DFT results

At the DFT-r2SCAN level, Pb2BiO6 (space group P42/mnm) shows a formation enthalpy of -0.99 eV per atom. At the DFT-r2SCAN level, LaNi4B4 (space group P42/n) shows a magnetic moment per atom of 0.00 μ_B/atom. According to r2SCAN+U, CaNi(CO3)2 (space group R-3, no. 148) has a volumetric mass density of 3.45 g/cm3 and an energy relative to the most stable decomposition products of 3 meV atom⁻¹. At the DFT-r2SCAN level, Sr2Ag(PO4)2 (space group C2/m, no. 12) shows a highest magnetic moment on any atom of 0.44 μB, a μ0M of 0.00 T and an energy of the lowest non-ferromagnetic order relative to the ferromagnetic state of -45 meV per magnetic atom. At the r2SCAN+rVV10 level, KNiCl3 (space group Pm-3m) shows a highest magnetic moment on any atom of 1.50 μB, a μ0M of 0.00 T and an energy of the lowest non-ferromagnetic order relative to the ferromagnetic state of -240 meV per magnetic atom. According to DFT-HSE06, CsBaBi (space group Pnma) has a computed minimum direct band gap of 1.35 eV. At the DFT-r2SCAN level, BaAlBO4 (space group R3, no. 146) shows an incompressibility of 106 GPa. At the r2SCAN+rVV10 level, KAgFe2Te4 (space group P2, no. 3) shows an atomic volume of 32.9 A^3/atom. In experiments on BaFeO3 (perovskite type), the density is 6.303 g/cm³ (X-ray cell volume). According to r2SCAN+U, BaFeO3 (space group R3m, no. 160) has a volumetric mass density of 6.08 g/cm3 and an energy relative to the most stable decomposition products of -49 meV atom⁻¹. At the r2SCAN+rVV10 level, Bi2MnFeO6 (space group Cm, no. 8) shows a volumetric mass density of 8.00 g/cm3 and a cohesion energy of 4.66 eV per atom. At the DFT-HSE06 level, Li4NBr (space group R-3m, no. 166) shows a computed E_gap of 2.76 eV. According to r2SCAN+rVV10, Y3Bi5Se12 (space group R3m, no. 160) has a magnetic moment per atom of 0.00 μ_B/atom.